Computed values

| compound | symmetry | system | theory | electron affinity [eV] |
|---|---|---|---|---|
| Rb2Cd2SSe2 | C2/m | (110) surface, 12.2 Å film | r²SCAN+D3(BJ)-ATM | 2.1 |
| Cs2HfCl4Br2 | C2/m | (100) facet, 6.4 Å film | DFT-r2SCAN | 2.1 |